First-principles data

r2SCAN+rVV10 gives palladium replacing aluminum (Pd(Al)) in AlSb (remark: this charge state isn't settled) a nearest-neighbour Pd–Sb distance, charge state +1 of 2.58 Å, a palladium displacement from the lattice site in the +1 charge state of 0.21 Å, a nearest-neighbour Pd–Sb distance, charge state -1 of 2.58 Å and a palladium displacement from the lattice site in the -1 charge state of 0.02 Å.